monoclinic hafnium dioxide, Rh_Hf, charge +1, spin 1, about C1 symmetry, nucleus: Rh with 6 O at 1.84 to 2.14 Å, part of the defect and with the most spin / r²SCAN on HSE06 geometries (remark: transition-metal guests' couplings missed their lab check; the orbital term is left out, and may be large) / ¹⁰³Rh isotropic hyperfine coupling constant A_iso: 35.3 MHz / anisotropic ¹⁰³Rh hyperfine constant b (A∥ = a + 2b): -9.60 MHz